DFT results

rev-vdW-DF2 run on HCOO on F-precovered Ir(211) (12.8 F/nm²), surface cell area 1.09 nm² finished: net Bader charge of the adsorbate = -0.32 e, work function change upon adsorption, ΔΦ = -0.49 eV, highest harmonic vibrational frequency of the adsorbate = 2999 1/cm